crystal  space group  functional  V/N [Å^3/atom]
Al3In3Sb4As2  Cm, No. 8  MACE-MPA-0+D3(BJ) (machine-learned potential)  29.4